Calculated properties

compound  symmetry  theory  p-type Fermi-level pinning energy above the valence-band maximum [eV]  depth of the n-type pinning level below the bottom of the conduction band [eV]
calcium yttrium beryllium nitride Ca2Y2BeN4  I4/mmm, #139  the study of doping limits (r2SCAN, against HSE06's band edges)  0.72  0.10